DFT results

PBE0-D3(BJ) on a saddle from the learned potential OrbMol-v2 gives the addition reaction VOCl3 + BH3 → VH(BH2O)Cl3 in the gas phase (remark: not checked against measurements; DFT didn't confirm this saddle) an electronic energy of the transition structure in step 1 of the 2-step singlet mechanism referenced to the isolated reactants of -28.8 kJ/mol.
CCSD(T)//ωB97X-D3(BJ) predicts that free-electron attachment to vapor-phase CH2=CF with dissociation into C2HF and H⁻ (parent molecule: 1-fluorovinyl radical) (remark: not checked against measurements) has an E_th (thermochemical, 0 K) of 1.43 eV.